Within RPBE on rescaled r2SCAN geometries, B bound to the Nb vacancy in niobium disilicide (NbSi2) (P6222) (B next to 4 Si, including the vacancy's formation, B taken from B2H6 with release of H2, removed Nb referred to the pure element) (remark: not checked against measurements) is found to have a solution energy (without zero-point energy) of 4.22 eV and a solution energy (with zero-point energy from r2SCAN) of 3.90 eV.